AlAs (F-43m), in biaxial tension in (111), equal strains in the plane, free along its normal
functional: r²SCAN
strain energy (at 12% biaxial strain): 274.1 meV/atom
strain energy (at 14% biaxial strain): 355.2 meV/atom
strain energy (at 16% biaxial strain): 441.4 meV/atom
strain energy (at 18% biaxial strain): 531.3 meV/atom
strain energy (at 20% biaxial strain): 623.6 meV/atom
strain energy (at 22% biaxial strain): 717.3 meV/atom

diffusion of the interstitial N along the coincidence interface of C54 TiSi2(001) with Ta-terminated WC-type TaN(0001), interface built from 7 and 19 surface cells respectively, rotated 4.2° relative to each other, TaN strain components -1.2% and -1.8%, shortest cell edge a and longest c
functional: GGA-PBEsol
remark: the same calculation in r2SCAN missed its lab check; an idealized interface; not relaxed in its magnetic state
migration barrier (along [110]): 2.20 eV
migration barrier (in the plane, perpendicular to [110]): 2.20 eV
migration barrier in the easiest direction minus the bulk's: 1.39 eV
migration barrier in the easiest direction minus the bulk's, plus the segregation energy: -1.00 eV

cubic Al3InAs4 (P-43m, No. 215), Be substitutional on In, ordered alloy, chemical potentials referenced to the elemental phases
functional: r2SCAN with HSE06 band edges
remark: not checked against measurements
formation energy with Fermi level in mid gap: 0.32 eV
most stable charge with Fermi level in mid gap: -1 e

clean Pt(111), O atom (bonded to H and C, and to Pt of the surface) of intact adsorbed iPrOH, areal coverage of 0.94 per square nanometer
functional: r2SCAN+rVV10
bond length O-H: 0.97 Å
bond length O-C: 1.47 Å
bond length O-Pt (to the surface): 2.26 Å
height above the adsorbate-free surface's top heavy atom: 2.3 Å

monoclinic zirconium(IV) oxide, Cl substitutional on O complexed with a C substitutional on O, charge +3, on the O site with 3 Zr at 2.05 to 2.16 Å, atom: C with 2 O at 1.44 to 1.53 Å and 5 Zr at 2.44 to 2.83 Å, part of the defect
functional: PBEsol ΔSCF on r2SCAN geometries
remark: such values missed their lab check; less sure, as charge may have moved towards the hole
core-level C 1s binding-energy shift (relative to interstitial C at charge +4): -5.42 eV

clean AlN(10-10) surface, Hf atom (bonded to 3 N and H, and to 2 N of the surface) of adsorbed HfCp(NMe2)3 (with a ligand detached from its metal), areal coverage of 0.59 per square nanometer
functional: r2SCAN ΔSCF on r2SCAN+rVV10 geometries
remark: not checked against measurements; partly dissociated, with a bond stretched by over 18%; at best metastable, as a reacted form is lower; less sure for a transition metal in a compound
core-level Hf 4f7/2 binding-energy shift (relative to Hf bonded to 3 N and 5 C in gaseous HfCp(NMe2)3): 1.05 eV
initial-state part of the Hf 4f7/2 shift (relative to Hf bonded to 3 N and 5 C in gaseous HfCp(NMe2)3): 2.17 eV
final-state (screening) part of the Hf 4f7/2 shift (relative to Hf bonded to 3 N and 5 C in gaseous HfCp(NMe2)3): -1.12 eV

zinc-blende GaAs (F-43m), F on As's site, net spin 0 μB at charge +2 and 1 μB at charge +1
functional: HISS
remark: one charge is never the lowest (negative U); such values missed their lab check
vertical emission energy if radiative (electron capture at charge +2): 0.36 eV
vertical photoionization energy (electron release from charge +1): 1.34 eV
vertical emission energy if radiative (hole capture at charge +1): 0.38 eV
vertical photoionization energy (hole release from charge +2): 1.36 eV

clean MgO(100), band of the antisymmetric deformation of CH3 bonded to Si (mixed with the antisymmetric deformation of CH3 bonded to N; 3 modes per cell) at the reacting site after the step SiMe3(NMe2) → SiMe3* + NMe2*, cell area 1.4 nm²
functional: rev-vdW-DF2
remark: such values missed their lab check in r2SCAN+rVV10; the product may have lower forms
harmonic wavenumber (intensity-weighted mean): 1394 cm-1

α-Ga2O3 (R-3c) with 1.56 % of the Ga atoms substituted by Ta, i.e. 6.5×10²⁰ Ta per cm³, periodic charge-neutral dopants, lattice of the undoped crystal from r2SCAN, site point group 1, no spin-orbit coupling
functional: TASK on r2SCAN geometries
remark: not checked against measurements; another form is close in energy, and other methods may prefer it; dopant states pin the Fermi level, so the carrier count is an estimate
theoretical mean energy of the majority-spin impurity band in the gap (above the valence band edge): 4.31 eV
theoretical bottom of the majority-spin impurity band in the gap (above the valence band edge): 4.31 eV
theoretical top of the majority-spin impurity band in the gap (above the valence band edge): 4.31 eV
filling of the majority-spin impurity band in the gap: 100 %
share on Ta of the majority-spin impurity band in the gap: 78 %
share on Ta's neighbors of the majority-spin impurity band in the gap: 12 %

Be-doped wurtzite Zn0.67Mg0.33O with Be on 4.17% of cation sites, fully relaxed, single Zn30Mg16Be2O48 SQS, single domain
functional: LDA
remark: not checked against measurements
elastic constant C11: 217 GPa
elastic constant C12: 128 GPa
elastic constant C13: 115 GPa
elastic constant C33: 211 GPa
elastic constant C44: 44 GPa

splitting of surface-bound N2H4 into surface-bound NH2NH and one H adatom on Ru(10-15) with C6H5C2H5 preadsorbed at an areal density of 1.8 nm⁻², 1.69 nm² cell, PhEt: ethylbenzene
functional: optB88-vdW//rev-vdW-DF2
remark: the same calculation in rev-vdW-DF2 missed its lab check on clean surfaces' barriers
activation barrier from the adsorbed reactant: 0.70 eV
reverse activation barrier from the separately adsorbed products: 1.46 eV

tetragonal elemental tantalum (P42/mnm, No. 136), B_i diffusion, slowest axis ∥ [001]
functional: PBEsol + harmonic transition-state theory on rescaled r2SCAN geometries and vibrations
remark: the same calculation in r2SCAN missed its lab check on diffusivities
log10 of the diffusivity in m²/s (100 °C): -21.1
log10 of the diffusivity in m²/s (400 °C): -14.4
log10 of the diffusivity in m²/s (800 °C): -11.3
activation energy of diffusion (Arrhenius slope at 400 °C): 1.11 eV
log10 of the diffusion prefactor D0 in m²/s (400 °C): -6.1

reaction Ir(cod)(Cp)* → Ir(cyclo[CCHCHCHCH])(cod)* + H* on Ir(100), cod: 1,5-cyclooctadiene
functional: harmonic transition-state theory on optB88-vdW//rev-vdW-DF2
remark: the same calculation in rev-vdW-DF2 missed its lab check on barriers
log10 of the forward rate constant in s⁻¹ (200 °C): 10.5
log10 of the forward rate constant in s⁻¹ (300 °C): 10.8
log10 of the forward rate constant in s⁻¹ (400 °C): 11.1
log10 of the reaction probability per collision from the gas (300 °C): 0.0

beta-Ga2O3 (C2/m), Fe on Ga's site next to Zr on Ga's site, charge +1, spin 5/2, on the Ga site with 6 O at a mean 2.00 Å and the Ga site with 6 O at a mean 2.00 Å, about C1 symmetry, nucleus: O with 1 Ga at 1.85 Å, 1 Fe at 2.01 Å and 1 Zr at 2.01 Å, 2.01 Å from the atom with the most spin
functional: PBEsol on HSE06 geometries
isotropic ¹⁷O hyperfine coupling a: -12.1 MHz
axial ¹⁷O hyperfine coupling b (A∥ = a + 2b): -1.83 MHz
quadrupole coupling eQVzz/h of ¹⁷O: -3.68 MHz
net spin on the atom (in its Voronoi cell): 0.129 electrons

hafnium zirconate (Pc, No. 7), Ti substitutional on Hf complexed with an Al substitutional on Zr, polar orthorhombic phase, Hf and Zr in alternate (001) planes, charge -2, spin 1/2, about C1 symmetry, nucleus: O with 1 Al at 1.91 Å, 1 Hf at 2.06 Å and 1 Zr at 2.18 Å, 2.79 Å from the atom with the most spin
functional: DD-PBE0 on HSE06 geometries
isotropic ¹⁷O hyperfine coupling a: -3.04 MHz
axial ¹⁷O hyperfine coupling b (A∥ = a + 2b): -0.84 MHz
quadrupole coupling eQVzz/h of ¹⁷O: -1.79 MHz
net spin on the atom (in its Voronoi cell): 0.005 electrons

Sc adsorbed on free-standing single-layer 2H-MoSe2
functional: r2SCAN+rVV10+SOC
remark: such values missed their lab check
transition level above valence band (+2/+1): -0.04 eV
transition level below conduction band (+2/+1): 1.50 eV
transition level relative to the vacuum level (+2/+1): -5.52 eV